CaAu3Al7 [R-3c] by DFT-r2SCAN => Ca RMS displacement per axis at 298 K 0.086 Å, Au RMS displacement per axis at 298 K 0.075 Å, Al RMS displacement per axis at 298 K 0.090 Å
orthorhombic CaZrO3 (calcium zirconium trioxide) [Cmcm], temp. 300 K by DFT-r2SCAN => median speed of heat-carrying phonons along the highest-κ direction 4.2 km s⁻¹, median relaxation time of heat-carrying phonons along the highest-κ direction 2.8 ps
GeSiS3 [P21/c] by r²SCAN+rVV10 => heat capacity per unit mass at constant volume and 298 K 0.543 kJ/(kg K)
monoclinic P1 Rh1 Sb1 [P2_1/c] by DFT-r2SCAN => rms displacement u_rms of P along [100] at T = 298 K 0.064 Å, b-axis RMS displacement of P at 298 K 0.062 Å, root-mean-square displacement of phosphorus along the c axis at 298 K 0.063 Å
tetragonal ordered Mg0.75Cd0.25Te [P-4m2] by r²SCAN+rVV10 => Mg RMS displacement per axis at 298 K 0.141 Å, Cd RMS displacement per axis at 298 K 0.151 Å, Te RMS displacement per axis at 298 K 0.130 Å
CaB2C6 [Fmm2] by DFT-r2SCAN => average frequency weighted by the Ca partial VDOS 169 cm⁻¹, average frequency weighted by the B partial VDOS 855 cm⁻¹, average frequency weighted by the C partial VDOS 833 cm⁻¹
monoclinic Cu1 O7 Y4 [C2/m] by DFT-r2SCAN => Δa/a_0 in percent at a ΔV/V_0 of 1% 0.10, percent change in lattice parameter b per 1% change in volume 0.25, per cent change in c-axis length for a unit-cell volume change of 1 per cent 0.51
monoclinic Ba2 Ca1 Se4 Sn1 [P2/m], hole-type charge carriers by r²SCAN+SOC => absolute Seebeck coefficient S(T = 900 K) at doping level N = 1e+18 cm⁻³ 734 uV/K, absolute Seebeck coefficient S(T = 900 K) at doping level N = 1e+19 cm⁻³ 536 uV/K, absolute Seebeck coefficient S(T = 900 K) at doping level N = 1e+20 cm⁻³ 340 uV/K, absolute Seebeck coefficient S(T = 900 K) at doping level N = 1e+21 cm⁻³ 151 uV/K
B2 barium monotelluride, n-type conduction by r²SCAN+SOC (remark: The undoped crystal's own electrons and holes change the coefficient by 10 μV/K or more up to 10¹⁸ per cm³ at 900 K, and the second set's often at heavier doping and lower temperature too. Those values hang on the gap, and on giving electrons and holes the same relaxation time. r2SCAN usually makes a gap too narrow. HSE06 gives these bands a gap of 1.42 eV) => absolute Seebeck coefficient S(T = 300 K) at doping level N = 1e+18 cm⁻³ -453 uV/K, absolute Seebeck coefficient S(T = 300 K) at doping level N = 1e+19 cm⁻³ -259 uV/K, absolute Seebeck coefficient S(T = 300 K) at doping level N = 1e+20 cm⁻³ -97 uV/K, absolute Seebeck coefficient S(T = 300 K) at doping level N = 1e+21 cm⁻³ -36 uV/K
rhombohedral Bi2 Ge1 Se4 [R3m] by HSE06+SOC => intrinsic conductivity per unit relaxation time (σ/τ) at T = 300 K 1.3 ×10¹⁸ per Ω m s, intrinsic conductivity per unit relaxation time (σ/τ) at T = 600 K 3.8 ×10¹⁸ per Ω m s, intrinsic conductivity per unit relaxation time (σ/τ) at T = 900 K 6.6 ×10¹⁸ per Ω m s
monoclinic Bi1 F8 Ta1 [P2_1/m], n-type conduction by r²SCAN+SOC => absolute Seebeck coefficient S(T = 300 K) at doping level N = 1e+18 cm⁻³ -665 uV/K, absolute Seebeck coefficient S(T = 300 K) at doping level N = 1e+19 cm⁻³ -467 uV/K, absolute Seebeck coefficient S(T = 300 K) at doping level N = 1e+20 cm⁻³ -272 uV/K, absolute Seebeck coefficient S(T = 300 K) at doping level N = 1e+21 cm⁻³ -96 uV/K
rhombohedral Ge7 P12 Sr1 [R-3] by DFT-r2SCAN => frequency of the highest phonon mode 444 cm⁻¹, first moment of the normalized phonon density of states 242 cm⁻¹, Debye temp. (from avg. phonon frequency) 465 K, width of the widest forbidden frequency range between phonon bands 33 cm⁻¹, zero-point vibrational energy (ZPVE) 45.0 meV per atom, heat capacity per unit mass at constant volume and 298 K 0.451 kJ/(kg K)
tetragonal In1 Rb1 Te2 [I4/mcm], n-type conduction by HSE06+SOC => absolute Seebeck coefficient S(T = 300 K) at doping level N = 1e+18 cm⁻³ -346 uV/K, absolute Seebeck coefficient S(T = 300 K) at doping level N = 1e+19 cm⁻³ -166 uV/K, absolute Seebeck coefficient S(T = 300 K) at doping level N = 1e+20 cm⁻³ -81 uV/K, absolute Seebeck coefficient S(T = 300 K) at doping level N = 1e+21 cm⁻³ -42 uV/K
orthorhombic Cu1 Ga1 Se1 Te1 [I2_12_12_1], temp. 300 K by r²SCAN+rVV10 => κ_L 7.8 W/(m K), isotopically pure lattice thermal conductivity 7.9 W/(m K), lattice thermal conductivity at a crystallite size of 100 nm 3.5 W/(m K), lattice heat diffusivity 4.7 mm²/s, isochoric volumetric heat capacity 1.64 MJ/(m³ K), anharmonic linewidth/frequency (heat-capacity-weighted, %) 1.6
Al2SbP [I-42d], at 300 K by r²SCAN+rVV10 => κ_L 32 W/(m K), isotopically pure lattice thermal conductivity 32 W/(m K), lattice thermal conductivity at a crystallite size of 100 nm 8.3 W/(m K), lattice heat diffusivity 22 mm²/s, isochoric volumetric heat capacity 1.48 MJ/(m³ K), anharmonic linewidth/frequency (heat-capacity-weighted, %) 0.41
orthorhombic NbO(PO4) (niobium oxide phosphate) [Pna2_1], hole-type charge carriers by r²SCAN+SOC => absolute Seebeck coefficient S(T = 300 K) at doping level N = 1e+18 cm⁻³ 700 uV/K, absolute Seebeck coefficient S(T = 300 K) at doping level N = 1e+19 cm⁻³ 502 uV/K, absolute Seebeck coefficient S(T = 300 K) at doping level N = 1e+20 cm⁻³ 305 uV/K, absolute Seebeck coefficient S(T = 300 K) at doping level N = 1e+21 cm⁻³ 115 uV/K
monoclinic Se6 Ti1 Zr2 [C2/m] by r²SCAN+SOC (remark: The undoped crystal's own electrons and holes change the coefficient by 10 μV/K or more up to 10¹⁹ per cm³ at 300 K, up to 10²⁰ at 600 K and up to 10²⁰ at 900 K, and the second set's often at heavier doping and lower temperature too. Those values hang on the gap, and on giving electrons and holes the same relaxation time. r2SCAN usually makes a gap too narrow. HSE06 gives these bands a gap of 0.47 eV) => thermoelectric power of the undoped crystal at 300 K with density-of-states scattering 196 uV/K, thermoelectric power of the undoped crystal at 600 K with density-of-states scattering 128 uV/K, thermoelectric power of the undoped crystal at 900 K with density-of-states scattering 110 uV/K
ZnBeS2 [I-42d], holes by HSE06+SOC => absolute Seebeck coefficient S(T = 600 K) at doping level N = 1e+18 cm⁻³ 678 uV/K, absolute Seebeck coefficient S(T = 600 K) at doping level N = 1e+19 cm⁻³ 480 uV/K, absolute Seebeck coefficient S(T = 600 K) at doping level N = 1e+20 cm⁻³ 288 uV/K, absolute Seebeck coefficient S(T = 600 K) at doping level N = 1e+21 cm⁻³ 123 uV/K
tetragonal Al2 Au1 Cu1 Te4 [I-4], temp. 300 K by r²SCAN+rVV10 => median free path ℓ of the phonons that carry heat 31 nm, median velocity of the phonons responsible for heat conduction 1.5 km s⁻¹, median τ of heat-carrying phonons 22 ps
tetragonal Ge1 Hf1 S1 [P4/nmm] by DFT-r2SCAN => plasma frequency 3.1 eV, rms Fermi velocity √⟨v_F²⟩ 0.69 ×10⁶ m/s, ω_log 20 meV, coupling-weighted RMS phonon energy 23 meV, λ⟨ω²⟩ 88 meV², λ-weighted median phonon energy 19 meV
orthorhombic Al1 Pr1 Pt1 [Pnma] by DFT-r2SCAN => average frequency weighted by the Pr partial VDOS 106 cm⁻¹, average frequency weighted by the Pt partial VDOS 86 cm⁻¹, average frequency weighted by the Al partial VDOS 238 cm⁻¹
CoNi [Pmma] by DFT-PBEsol => electrical resistivity along the a axis at 300 K 2.6 μΩ cm, ρ_b(300 K) 2.0 μΩ cm, resistivity parallel to c at 300 K 2.1 μΩ cm [experimental value: CoNi (Fm-3m): resistivity 24 μΩ cm (298 K)]
tetragonal S5 Sn1 Sr4 [I4], temp. 300 K by r²SCAN+rVV10 => phonon frequency below which 50% of the heat is carried for a grain size of 100 nm 78 cm⁻¹, phonon frequency below which 90% of the heat is carried for a grain size of 100 nm 151 cm⁻¹
CaPd3Ti4O12 [Im-3], holes by r²SCAN+SOC (remark: The undoped crystal's own electrons and holes change the coefficient by 10 μV/K or more up to 10¹⁹ per cm³ at 600 K and up to 10²⁰ at 900 K, and the second set's often at heavier doping and lower temperature too. Those values, of which some even have their sign reversed, hang on the gap, and on giving electrons and holes the same relaxation time. r2SCAN usually makes a gap too narrow. HSE06 gives these bands a gap of 2.12 eV; The holes are so heavy that they may hop rather than move in bands, which the calculation assumes) => peak relaxation-time-normalized power factor at 300 K 13 ×10¹⁰ W/(m K² s), peak relaxation-time-normalized power factor at 600 K 19 ×10¹⁰ W/(m K² s), peak relaxation-time-normalized power factor at 900 K 17 ×10¹⁰ W/(m K² s)